With PET-OMAD-S (machine-learned potential), we obtain for Ru<sub>2</sub>LaSi<sub>2</sub> (I4/mmm) an atomic volume of 17.4 Å3/atom.

With GGA-PBE, we obtain for InSc<sub>5</sub>N<sub>6</sub> (P2/m) (remark: doubtful) a mean clamped-ion dielectric constant of 10.35.

Calculations on GaScYN<sub>3</sub> (P3m1) with GGA-PBEsol yield a softest optical mode frequency at q = 0 (negative if unstable) of 93.45 cm⁻¹, a mean clamped-ion dielectric constant of 9.777 and a direction-averaged n(0) of 3.127.

With GGA-PBE, we obtain for CoFeB (Pbcm) a distance from B to its farthest first-shell neighbor of 2.180 Å.

With GGA-PBEsol, we obtain for HfSn<sub>2</sub>TiO<sub>8</sub> (P-1) a directionally averaged hole effective mass (harmonic mean) of 1.754 m₀, a modulus of rigidity (Hill average) of 96.09 GPa, a Young's modulus (Voigt–Reuss–Hill average) of 249.8 GPa, an isotropic Poisson ratio (VRH) of 0.300 and a polycrystalline P-wave velocity of 6.960 km/s.

With EAM (force field), we obtain for AlNiCo<sub>2</sub> (P-6m2) (remark: doubtful: it relaxed to a cell whose proportions differ from the given one's by over 8%) an atomic volume of 12.2 Å3/atom.

Calculations on L12 AlZr<sub>3</sub> with GGA-PBE yield a lattice parameter a of 4.381 Å, a mass density of 5.936 g/cm^3 and a mean distance to the closest neighbouring atom of 3.098 Å. In experiments on it, a = 4.37 Å (L1_2) and the density is 5.971 g/cm³ (X-ray density).

Calculations on HfSnNO (R3m) with LDA yield a D(E) averaged from about 0.2 eV below to about 0.2 eV above E<sub>F</sub> of 0.123 states/eV per atom.